Computed values

We ran r2SCAN + SOC on the lithium lanthanum silicide Li$_{2}$La$_{2}$Si$_{3}$ in No. 63 (remark: The undoped crystal's own electrons and holes change the coefficient by 10 μV/K or more up to 10²⁰ per cm³ at 300 K, up to 10²¹ at 600 K and up to 10²¹ at 900 K, and the second set's often at heavier doping and lower temperature too. Those values, of which some even have their sign reversed, hang on the overlap, and on giving electrons and holes the same relaxation time. r2SCAN can close a real gap. HSE06 gives these bands no gap) and found that its undoped carriers of each sign (300 K) is 1.7e+20 per cm³, its undoped carriers of each sign (600 K) is 2.8e+20 per cm³ and its undoped carriers of each sign (900 K) is 4.3e+20 per cm³.
When aluminum selenite in No. 176 (at 300 kelvin) is calculated with r²SCAN, the cubic forces at classical thermal displacements percent of harmonic is 14, the four phonon percent of heat carrying phonons scattering is 7 and the tunnelling percent of conductivity is 5.